Crystal	Symmetry	Method	Mean distance from Y to its 8 nearest neighbours [Å]
M-YTaO4	C2/c, No. 15	DFT-HSE06	2.361